First-principles data

| Formula | Space group | Method | Density of states within about 0.2 eV of the Fermi energy [states/eV per atom] |
|---|---|---|---|
| Zr3Ti2Zn | P4/mmm | LDA | 1.460 |